Computed values

Crystal & System & Theory & Remark & Initial-state indium 1s core-electron binding energy minus its mean value in the film without defects [eV] & Initial-state In 1s core-level shift (CLS) from the same atom's binding energy in the pristine structure [eV] \\
\hline
low-density a-InGaZnO$_4$ (ρ = 5.24 g/cm³) & In atom (bonded to 6 O; 3.64 Å from the defect) at an O vacancy holding one H (charge -1; as H on metal; the missing O was bonded to 1 In, 2 Ga and 1 Zn; nearest metals Zn at 1.6 Å, In at 2.0 Å, Ga at 2.3 Å, In at 3.2 Å and Ga at 3.4 Å) & r²SCAN & not checked against measurements; a learned potential made the glass; it may ionize in a larger cell; metals trap two of the electrons, and in HSE06 such forms are almost never as stable as charge +1; without the cell's charged background, about 0.2 eV higher per unit of positive charge; with the core hole its sign may differ & -0.31 & -0.36 \\